Computed values

## *CH3C(N)NH2 → *CH3C(N)NH + *H on the Al/Co-terminated CoAl(110) facet
rev-vdW-DF2 results
remark: not checked against measurements
reaction energy E_rxn, non-interacting separate adsorbates: -0.33 eV

## SiO2 on Si(001) under 1.5% biaxial tension, O atom (bonded to 2 Si at 1.56 to 1.75 Å with an angle of 161°; 2.3 Å from the defect's centre; 4.9 Å into the amorphous SiO2 from the interface) at interstitial H (charge -1; 5.3 Å into the amorphous SiO2 from the interface) in a stack
PBEsol ΔSCF on HSE06 geometries results
remark: atoms' shifts narrowly missed their lab check; one small model of the interface
EB(O 1s, with defect) − EB(O 1s, same atom without defect): -2.60 eV
initial-state part of the defect-induced O 1s BE shift (same atom, with vs. without the defect): -2.44 eV
O 1s chemical shift due to final-state effects, relative to the same atom in the defect-free system: -0.16 eV

## quartz (O2Si) (P3221), Te(O), charge 0, atom: Si with 3 O at 1.61 to 1.62 Å and 1 Te at 2.40 Å, 2.4 Å from the defect
HSE06 ΔSCF on r2SCAN geometries results
remark: such values missed their lab check; the frozen core may make Si's shifts 10 to 20% too large
Si 2p core-level shift relative to the perfect crystal: -0.70 eV

## borophosphosilicate glass (BPSG) with 3 B and 2 P atoms per 14 Si atoms (Si28B6P4O75 cell), one Ar atom
transition-state theory on r2SCAN on r2SCAN+rVV10 geometries results
remark: not checked against measurements; the glass is a bond-switching model; uncertain by an order of magnitude or more; a real film may be far more permeable
median log10 gas permeability over 5 cells (mol·m⁻¹·s⁻¹·Pa⁻¹, dilute limit, 25 °C): -35.0
median log10 gas permeability over 5 cells (mol·m⁻¹·s⁻¹·Pa⁻¹, dilute limit, 200 °C): -27.2
median log10 gas permeability over 5 cells (mol·m⁻¹·s⁻¹·Pa⁻¹, dilute limit, 400 °C): -23.2
median log10 gas permeability over 5 cells (mol·m⁻¹·s⁻¹·Pa⁻¹, dilute limit, 900 °C): -19.2

## the aqueous cleavage of the Zr-N bond of Zr(OH)3-NHZr(OH)3 (a cluster model of the oxidised surface of a nitride of Zr) by H2O2 (keeping its O-O bond), 3 further explicit waters, etchant at 1 mol/L, a path on which the metal first binds the new group
ωB97M-V/C-PCM//B3LYP-D4 results
remark: this method missed its lab check; includes the metal's uptake of water; the metal may hold too few waters; forms with a further bridge, which can be much lower, were left out
free energy of the pre-reaction complex with respect to the isolated reactants at 25 °C: -177.7 kJ mol⁻¹
Gibbs free energy at 25 °C of intermediate Int1 (after the metal binds a new ligand other than water, before bond cleavage) referenced to the infinitely separated reactants: -202.3 kJ mol⁻¹
ΔG(TS2, 2 H transfers) vs. separated reactants at 25 °C: -130.8 kJ mol⁻¹
Gibbs free energy change at 25 °C from the separated reactants to the second intermediate, with the bond intact and a new non-water ligand on the metal center: -201.6 kJ mol⁻¹
free energy of intermediate 3 with respect to the isolated reactants at 25 °C (bond not yet cleaved, metal bearing a new group other than water): -194.8 kJ mol⁻¹
Gibbs energy ΔG of the post-reactive complex relative to the reactants at infinite separation (25 °C): -238.5 kJ mol⁻¹

## a free-standing (111) film of 5 cation layers cut from cubic P-43m ZrO2, at +1.5% biaxial strain, bare, held to its symmetry
r2SCAN+rVV10 results
remark: not checked against measurements; keeps its phase only while its symmetry is held
mean d(M–O_3c) on the lower-E_vac face: 2.25 Å
average net charge from Bader partitioning for oxygen bonded to 3 cations at the surface with the lower vacuum energy level: -1.34 e
mean d(M–O_4c) on the lower-E_vac face: 2.21 Å
average net charge from Bader partitioning for oxygen bonded to 4 cations at the surface with the lower vacuum energy level: -1.34 e

## GaN(10-10), with one F on each top Ga and one H on each top N, etch step *GaF + *N + HF(g) + H2O(g) → *GaF-F + *N-H + H2O(g) (HF splitting its H-F bond over GaF and N, with H2O as the proton's relay), surface unit cell of 0.99 nm²
rev-vdW-DF2//r2SCAN+rVV10 results
remark: not checked against measurements
Ea from the adsorbed state: 2.38 eV
apparent activation barrier relative to the separated reactants: 1.21 eV
barrier for the reverse step, starting from the adsorbed products: 0.10 eV

## amorphous phase of InGaZnO4 (3 K/ps quench), Ga atom (with a share of the trapped electrons; neighbours O at 1.89, 1.89 and 1.99 Å; nearest metal Zn at 2.50 Å; 1.43 Å from the defect) at an O vacancy holding one H (charge -1; as H on metal; the missing O was bonded to 2 Ga and 1 Zn; nearest metals Zn at 1.4 Å, Ga at 1.4 Å, Ga at 2.0 Å, Zn at 3.4 Å and Zn at 3.7 Å)
HSE06 on r2SCAN geometries results
remark: such values missed their lab check; a learned potential made the glass; it may ionize in a larger cell; metals trap two of the electrons, and in HSE06 such forms are almost never as stable as charge +1
nuclear quadrupole coupling constant C_Q of ⁷¹Ga: -24.9 MHz
asymmetry ηQ of the quadrupole coupling tensor: 0.73

## tetragonal (P42/nmc) Hf0.5Zr0.5O2 with Mn on 9.38% of the cation sites and compensating vacancies on 4.69% of the O sites, stress-free, one quasi-random Zr15Hf14Mn3O61 cell
r2SCAN+rVV10 results
remark: this method missed its lab check; the tetragonal cell is distorted, and is tetragonal only on average; linear only in small fields
mean static relative permittivity at constant strain: 31.2
lowest principal static dielectric constant at constant strain: 27.5
intermediate principal clamped static permittivity ε^S: 30.7
largest principal low-frequency dielectric constant, clamped (fixed strain): 35.5

## 4H-CSi (P63mc), nearest-neighbor O(i)–O(i) pair, 4H polytype, charge -1, spin 1/2, about C1 symmetry, nucleus: Si with 2 O at 1.63 to 1.75 Å and 3 C at 1.87 to 1.95 Å, 1.95 Å from the atom with the most spin
r2SCAN on HSE06 geometries results
remark: this charge is never the stable one; the isotropic part lacks core polarization
Fermi-contact hyperfine coupling a for silicon-29: 13.0 MHz
axial spin-dipolar term b of the ²⁹Si A-tensor (A∥ = a_iso + 2b): -3.95 MHz

## bare monoclinic HfO2(-111), Hf atom (in C9H17HfN2; bonded to 2 N and 5 C, and to 3 O of the surface) of the adsorbed product of the step HfCp(NMe2)3 → Hf(C5H5)(NMe2)2* + NMe2*, coverage 0.76 per nm²
HSE06 ΔSCF on r2SCAN+rVV10 geometries results
remark: its lab check passed, but had no case like this; the product may have lower forms; less sure for a transition metal in a compound
Hf 4f7/2 CLS relative to the substrate component: 0.07 eV

## reaction Cu(dmap)2* → Cu(CH3N(CH3)CH2C(CH3)O)(dmap)* + H* on Al-terminated θ-CuAl2(001) precovered with 5.5 CH3 per nm², 1.83 nm² cell, dmap: 1-dimethylamino-2-propoxide
r2SCAN+rVV10//rev-vdW-DF2 results
remark: the same calculation in rev-vdW-DF2 missed its lab check on clean surfaces' barriers; the surface itself rearranges; the layer rearranges into a higher form than its reference, and a lower one may exist; it binds differently on the clean surface
change in transition-state energy from the clean surface, with both energies relative to the gas: 1.32 eV

## the reaction Mo(CH2CHCH2)Cp(CO)2* + H* → Mo(CH2CHCH2)(CO)2* + CpH* on Mo(110) precovered with 4.6 H per nm², 1.75 nm² cell
harmonic transition-state theory on r2SCAN+rVV10//rev-vdW-DF2 results
remark: the same calculation in rev-vdW-DF2 missed its lab check on clean surfaces' barriers; a bond is so stretched that an adsorbate may be little more than its pieces; an adsorbed state may be short-lived; the barrier may be far too high, as the path may not begin at the reactant's lowest pose; the barrier may be too low, as DFT didn't follow the whole path; DFT didn't follow the whole path; may be too fast, as any rise to the separated fragments isn't counted
log10 of the forward rate constant in s⁻¹ at 200 °C, per site at unit coverages: -20.9
log10 of the forward rate constant in s⁻¹ at 300 °C, per site at unit coverages: -14.9
log10 of the forward rate constant in s⁻¹ at 400 °C, per site at unit coverages: -10.7

## O vacancy with added H near the amorphous Al2O3/amorphous In3GaZn2O8 interface, at a depth of 1.3 Å in amorphous In3GaZn2O8 from interface 1
DFT (r2SCAN) results
remark: one site in one model; the passivant doesn't stay bonded at the defect; this method missed its lab check
O-H bond length, charge state +3: 1.010 Å
harmonic wavenumber of the O-H stretching vibration for charge state +3: 2837 cm⁻¹
O-H stretching-mode wavenumber including anharmonicity, charge state +3: 2338 cm⁻¹
harmonic O-D stretch wavenumber at charge state +3: 2065 cm⁻¹
anharmonic O-D stretch wavenumber at charge state +3: 1811 cm⁻¹

## gas-phase ion-pair formation e⁻ + HfBr(NMe2) → Hf(NMe2)⁺ + Br⁻ + e⁻
PBE0-D3(BJ)//ωB97X-D3(BJ) results
remark: not checked against measurements; the spin-orbit correction may lower a closed shell slightly too much
thermodynamic threshold energy at 0 K: 7.19 eV

## gaseous HfFCl3⁺, doublet, cation of: trichlorofluorohafnium
ωB97X-D3(BJ) results
zero-point vibrational energy: 0.148 eV
lowest harmonic frequency: 60 cm⁻¹
harmonic wavenumber of the highest-frequency mode: 716 cm⁻¹

## oxygen vacancy (V_O) close to the interface between amorphous HfO2 and amorphous SiO2, interface 1, depth 0.3 Å into a-HfO2, CN(Hf) = 1, CN(Si) = 1, Fermi energy at the a-HfO2 VBM, molecular O2 as reference
DFT (r2SCAN) results
remark: one site in one model; a lower structure may be missing; not checked against measurements
E_f (q = +2): 0.91 eV

## amorphous hydrogenated silicon nitride (SiN:H) with 20 atomic percent hydrogen (simulation cell Si44N62H26), one HF molecule, most stable site in a single supercell, center 1.92 Å from the nearest unperturbed host atom, shortest guest–host distance d(H–N) = 1.45 Å
r2SCAN+rVV10 results
remark: not checked against measurements; the glass is a bond-switching model; for the intact gas, which may also react with the glass
ΔE_sol (free gas → dissolved state, negative if exothermic): -0.80 eV
E_sol(with ZPE) − E_sol(without ZPE): 0.04 eV

## amorphous In-Ga-Zn oxide (In:Ga:Zn = 1:1:2), O atom (bonded to 2 In, 1 Ga and 1 Zn; 3.25 Å from the defect) at an O vacancy (charge 0; the missing O was bonded to 1 In, 1 Ga and 2 Zn; nearest metals Zn at 1.6 Å, In at 1.9 Å, Zn at 2.3 Å, Ga at 2.5 Å and Zn at 3.2 Å)
HSE06 on r2SCAN geometries results
remark: such values missed their lab check; a learned potential made the glass; it may ionize in a larger cell; includes a lasting rearrangement of the glass; the sign means little, as η is near 1
¹⁷O quadrupolar coupling constant C_Q: 2.87 MHz

## all-amorphous SiO2-on-InGaZnO4 stack, Ga vacancy with added H (charge -2; 2.9 Å into the amorphous InGaZnO4 from the interface; nearest its centre are H at 0.7 Å, O at 1.3 Å and O at 1.7 Å) in a stack
PBEsol on HSE06 geometries results
remark: atoms' shifts narrowly missed their lab check; one small model of the interface; includes a wider rearrangement of the stack
defect-induced initial-state ΔEB(O 1s) for one atom at a distance of 3.4 Å from the defect center: -0.61 eV
change in O 1s binding energy on introducing the defect (initial-state model, single atom, lower in value of 2 kinds of site 3.5 Å from the defect centre): -0.46 eV
defect-induced ΔEB(O 1s) (initial state, one atom 3.5 Å from the defect center, higher of 2 distinct values there): -0.28 eV
defect-induced initial-state ΔEB(O 1s) for one atom at a distance of 3.6 Å from the defect center: -0.47 eV
defect-induced initial-state ΔEB(Ga 2p) for one atom at a distance of 3.8 Å from the defect center: -0.43 eV
defect-induced initial-state ΔEB(Ga 2p) for one atom at a distance of 3.9 Å from the defect center: -0.79 eV

## F-43m GaAs containing 8.1×10²⁰ cm⁻³ of Mg_Ga defects (3.7% of Ga sites), neutral dopants on a regular lattice, r2SCAN cell of the dopant-free crystal, SOC off
LAK on r2SCAN geometries results
remark: not checked against measurements
E_VBM − EF (pristine host, rigid bands, equal hole concentration): 0.247 eV
Fermi-level density of states N(EF) for the same number of holes in rigid host bands: 5.2e+21 per eV per cm³

## the reaction Ir(acac)(CO)2* → Ir(acac)(CO)* + CO* on Ir(111), acac: acetylacetonate
rev-vdW-DF2 results
TS Ir···C distance (bond cleavage): 2.91 Å
ν‡ (magnitude of the imaginary frequency, fixed slab): 33 cm⁻¹
transition-state net Bader charge of the adsorbate: -0.07 e
ZPE difference between transition state and initial state: -0.02 eV

## gaseous Sn(C9H15N2Si)Cl3 (C9H15N2Si has SMILES Cc1cccc([N-][Si](C)(C)C)n1), from the crystal with space group P-1, 4 formula units per primitive cell
rev-vdW-DF2 results
dipole moment: 6.42 D
mean bond length ⟨d(Sn–Cl)⟩: 2.362 Å
mean bond length ⟨d(Sn–N)⟩: 2.199 Å

## precursor complex in the gas-phase ligand metathesis of SnCl4 with AlI3 giving SnCl3I and AlClI2, S = 0
PBE0-D3(BJ)//ωB97X-D3(BJ) results
remark: not checked against measurements
relative enthalpy ΔH at 298 K (isolated reactants taken as zero): -36.0 kJ mol⁻¹

## clean Si(100)-p(2×2) buckled-dimer surface after addition of 1.7 F atoms per nm², recoil ejection of SiF from the surface, SiF group with 3 Si–Si bonds to the solid and its Si at 1.51 Å below the outermost atom, launched as a whole along the outward normal, 1.18 nm² surface cell, T = 0 K
DFT (r2SCAN) results
mean length of its Si-Si bonds to the surface (before the kick): 2.37 Å
Si-F bond length within the group (before the kick): 1.62 Å
Σq_Bader of the group before the kick: 0.00 e

## Rh^h-stacked bilayer WS2 (AbA AbA), εxx = εyy = +4%, atomic planes listed from the bottom, A/B/C for anions and a/b/c for cations
HSE06-D3(BJ) on r2SCAN+rVV10 geometries results
remark: not checked against measurements; sensitive to the layer spacing, which this method didn't relax
total energy referenced to the AbA BcB-stacked structure: 131.33 meV per unit cell

## TiBr2* dissociation into TiBr* and Br* on the Si-terminated C49-TiSi2(021) surface (a < c < b)
optB88-vdW//rev-vdW-DF2 results
remark: this method puts whole depositions too far uphill
reaction energy E_rxn, non-interacting separate adsorbates: -0.31 eV

## CuNi2Sb (Fm-3m), cell and coordinates from the r²SCAN meta-GGA
r2SCAN with spin–orbit coupling + Boltzmann transport with a constant mean free path results
remark: the same calculation in r2SCAN missed its lab check; the lattice has imaginary phonons at 295 K in one or more functionals
Hall carrier density at 295 K from the absolute value of the average Hall coefficient: 11.1 ×10²² cm⁻³
Hall-effect mobility at 295 K per nm of carrier mean free path: 0.738 cm2/V·s

## In-Ga-Zn oxide (amorphous, 5:1:3 metal atomic ratio), O atom (neighbours Ga at 1.86 Å (which has 4 O), Zn at 1.99 Å (4 O), In at 2.20 Å (6 O), In at 2.22 Å (5 O); 3.96 Å from the defect) at an O vacancy holding one H (charge +1; as H on metal; the missing O was bonded to 3 In and 1 Zn; nearest metals In at 2.0 Å, In at 2.2 Å, Zn at 2.2 Å, In at 2.7 Å and In at 3.5 Å)
LAK on r2SCAN geometries results
remark: such values missed their lab check; a learned potential made the glass
¹⁷O quadrupolar coupling constant C_Q: -3.07 MHz
asymmetry ηQ of the quadrupole coupling tensor: 0.23

## Ta (Im-3m), under hydrostatic tension
DFT (r2SCAN) results
strain energy at 0.8% mean linear strain: 6.4 meV per atom
strain energy at 2% mean linear strain: 38.9 meV per atom
strain energy at 4% mean linear strain: 148.2 meV per atom
strain energy at 6% mean linear strain: 317.0 meV per atom

## gas-phase dissociation HCOOMe → O2CH + CH3, parent molecule: methyl formate
r2SCAN-D4//ωB97X-D3(BJ) results
remark: not checked against measurements
bond dissociation energy D_0: 3.35 eV

## W (Im-3m), isolated 0.67 nm thick (110) slab, 3-atomic-layer slab, ordered O adsorption on the top side at a coverage of 7 × 10¹⁴ atoms/cm²
RPBE on rescaled r2SCAN geometries results
remark: not checked against measurements
energy of adsorption per oxygen atom from 1/2 O2, negative when bound, neglecting zero-point vibrations: -3.80 eV